{"formula": "GaMgTlF6", "sg": "Imma, No. 74", "case": "(101) surface", "xc": "r2SCAN", "surface energy [J/m²]": 0.57}
{"formula": "Li2Mn3Rh2O10", "sg": "I41", "xc": "r2SCAN+U", "volume [Å³ per atom]": 10.4}
{"formula": "CoAgGe", "sg": "P21/m", "xc": "r2SCAN", "density [g/cm³]": 9.04, "energy above competing phases [meV/atom]": 50, "cohesive energy [eV/atom]": 3.84, "states at Fermi level [per eV per atom]": 0.16}
{"formula": "MnMo3", "sg": "P4/nmm, No. 129", "xc": "r2SCAN", "density [g/cm³]": 9.35, "energy above competing phases [meV/atom]": 53, "cohesive energy [eV/atom]": 4.98, "states at Fermi level [per eV per atom]": 0.48}